We ran r2SCAN on Cd2HgZnSe4 [P3m1] (on the lattice of Cd2HgZnS4) and found that its mean distance to the nearest neighbour is 2.470 Å and its mean distance from the Se site to its 4 nearest neighbours is 2.503 Å.
When Ga₄CdP₄Se [R3m] (+1% uniaxial strain along [0001], other dimensions held) is calculated with r2SCAN, the mean distance to the nearest neighbour is 2.400 Å, the shortest distance from P to its first shell of neighbours is 2.379 Å and the longest distance from P to its first shell of neighbours is 2.510 Å.